## tetragonal Li$_2$MgCdBi$_2$ in P$\bar{4}$m2, no. 115, silver on the magnesium site (AgMg), 1 in 4
r2SCAN meta-GGA results
a-axis lattice constant: 4.809 Å
cell length c: 6.803 Å
avg. dopant–NN distance (4 neighbors): 2.921 Å
volume change per atom: -0.651 %

## hexagonal ZrMoN$_2$ in P$\bar{6}$m2, no. 187
r2SCAN meta-GGA results
a-axis lattice constant: 3.639 Å
cell length c: 4.470 Å

## Co2FeSi in Fm-3m, Cu substituting for Fe, 1 in 8
DFT (PBEsol) results
a-axis lattice constant: 5.548 Å
avg. dopant–NN distance (8 neighbors): 2.446 Å
volume change per atom: -0.101 %

## orthorhombic TiMo$_2$NbSe$_8$ in Pmm2, no. 25
r2SCAN+rVV10 results
a-axis lattice constant: 3.380 Å
b lattice parameter: 12.87 Å
cell length c: 5.892 Å

## monoclinic CaLa$_2$Se$_4$ in P2/m, no. 10, sodium on the calcium site (NaCa), 1 in 4
r2SCAN meta-GGA results
a-axis lattice constant: 7.183 Å
b lattice parameter: 4.396 Å
cell length c: 7.542 Å
avg. dopant–NN distance (6 neighbors): 3.116 Å
volume change per atom: 0.344 %

## tetragonal La$_2$BiO$_2$ in I4/mmm, no. 139, strontium on the bismuth site (SrBi), 1 in 5
r2SCAN meta-GGA results
a-axis lattice constant: 4.164 Å
cell length c: 13.99 Å
avg. dopant–NN distance (20 neighbors): 3.857 Å
volume change per atom: 2.530 %

## monoclinic CdSnPSb in Cc, no. 9
r2SCAN meta-GGA results
a-axis lattice constant: 8.844 Å
b lattice parameter: 8.854 Å
cell length c: 7.468 Å
β (conventional cell): 125.3 °

## orthorhombic In$_3$AlP$_2$Sb$_2$ in Amm2, no. 38, sulfur on the phosphorus site (SP), 25% S
r2SCAN meta-GGA results
a-axis lattice constant: 4.388 Å
b lattice parameter: 8.765 Å
cell length c: 12.13 Å
avg. dopant–NN distance (4 neighbors): 2.653 Å
volume change per atom: 1.490 %

## rhombohedral Mg$_2$ScNbO$_6$ in R3, no. 146
HSE06 hybrid DFT results
a-axis lattice constant: 5.194 Å
cell length c: 14.02 Å

## Co2Al2Si in P-3m1, In substituting for Al, 1 in 12
r2SCAN meta-GGA results
a-axis lattice constant: 3.874 Å
cell length c: 4.957 Å
avg. dopant–NN distance (11 neighbors): 2.709 Å
volume change per atom: 1.731 %

## cubic ZrCu$_2$Ga in Fm$\bar{3}$m, no. 225
r2SCAN meta-GGA results
a-axis lattice constant: 6.181 Å

## rhombohedral CsRb$_2$Ag$_3$Bi$_2$ in R$\bar{3}$m, no. 166
r2SCAN meta-GGA results
a-axis lattice constant: 6.520 Å
cell length c: 23.54 Å

## triclinic Pb$_2$VO$_2$F$_5$ in P$\bar{1}$, no. 2, strontium on the lead site (Sr$_{Pb}$) (site 1 of 2), 1 in 8
HSE06 hybrid DFT results
a-axis lattice constant: 5.889 Å
b lattice parameter: 7.331 Å
cell length c: 8.208 Å
avg. dopant–NN distance (8 neighbors): 2.550 Å
volume change per atom: -0.585 %

## monoclinic Sn$_3$Ge$_5$Si$_4$ in Cm, no. 8, carbon on the germanium site (CGe) (site 5 of 5), 1 in 15
r2SCAN meta-GGA results
a-axis lattice constant: 15.15 Å
b lattice parameter: 4.036 Å
cell length c: 9.702 Å
avg. dopant–NN distance (4 neighbors): 2.097 Å
volume change per atom: -3.319 %

## LaZnSi in P-6m2
r2SCAN meta-GGA results
a-axis lattice constant: 4.209 Å
cell length c: 4.424 Å
volumetric mass density: 5.686 g/cm^3
average nearest-neighbor distance ⟨d$_{NN}$⟩: 2.715 Å
minimum distance between any two atoms: 2.430 Å

## tetragonal AgGaSnS$_4$ in I$\bar{4}$, no. 82, indium on the tin site (InSn), 1 in 5
r2SCAN meta-GGA results
a-axis lattice constant: 5.791 Å
cell length c: 10.15 Å
avg. dopant–NN distance (4 neighbors): 2.469 Å
volume change per atom: 0.125 %

## La$_2$Rh$_2$Zn, (001) slab, about 12 Å thick (on the ordered crystal's own axes)
DFT (PBEsol) results
a-axis lattice constant: 5.501 Å
b lattice parameter: 10.02 Å
average nearest-neighbor distance ⟨d$_{NN}$⟩: 2.590 Å
z$_{max}$ − z$_{min}$ of the atomic positions: 10.49 Å

## Cu3PS4 in Pmn21, Te substituting for S (site 1 of 3), 1 in 16
r2SCAN meta-GGA results
a-axis lattice constant: 7.271 Å
b lattice parameter: 6.373 Å
cell length c: 6.084 Å
avg. dopant–NN distance (4 neighbors): 2.493 Å
volume change per atom: 2.790 %

## tetragonal Pd$_9$Au$_2$Ag in P4/mmm, no. 123, indium on the gold site (InAu), 25% In
r2SCAN meta-GGA results
a-axis lattice constant: 3.961 Å
cell length c: 11.90 Å
avg. dopant–NN distance (12 neighbors): 2.803 Å
volume change per atom: 0.333 %

## tetragonal Cr$_2$Rh$_9$Co in P4/mmm, no. 123, manganese on the cobalt site (MnCo), 1 in 4
r2SCAN meta-GGA results
a-axis lattice constant: 3.775 Å
cell length c: 11.32 Å
avg. dopant–NN distance (12 neighbors): 2.684 Å
volume change per atom: 0.405 %

## trigonal Hf$_5$TiC$_6$ in P$\bar{3}$m1, no. 164, manganese on the hafnium site (MnHf) (site 3 of 3), 1 in 20
r2SCAN meta-GGA results
a-axis lattice constant: 3.239 Å
cell length c: 15.83 Å
avg. dopant–NN distance (6 neighbors): 2.253 Å
volume change per atom: -1.008 %

## Nb2CuAl3 in P63/mmc, Pd substituting for Cu, 8.33% Pd
r2SCAN meta-GGA results
a-axis lattice constant: 5.133 Å
cell length c: 7.963 Å
avg. dopant–NN distance (6 neighbors): 2.513 Å
volume change per atom: 0.339 %

## monoclinic Pt$_5$Pd$_7$ in Cm, no. 8
r2SCAN meta-GGA results
a-axis lattice constant: 11.73 Å
b lattice parameter: 3.927 Å
cell length c: 8.753 Å

## monoclinic GaAl$_4$P$_4$As in Cm, no. 8
HSE06 hybrid DFT results
a-axis lattice constant: 12.92 Å
b lattice parameter: 3.896 Å
cell length c: 9.543 Å
volumetric mass density: 2.991 g/cm^3
average nearest-neighbor distance ⟨d$_{NN}$⟩: 2.375 Å
β (conventional cell): 119.5 °